Calculated properties

interstitial H2O (molecular or as 2 OH) in amorphous InGaZnO4 quenched at 270 K/ps, at a site beside a void where it rests at charge 0 as two hydroxyls, with O bonded to Ga at 1.97 Å, In at 2.31 Å, In at 2.33 Å, and O bonded to Ga at 1.94 Å, In at 2.22 Å | HSE06 (relaxed in HSE06) (remark: a learned potential made the glass; not checked against measurements, and a related check on crystals missed; one site in one model) | relative energy of the two-OH form (intact molecule taken as zero): -0.46 eV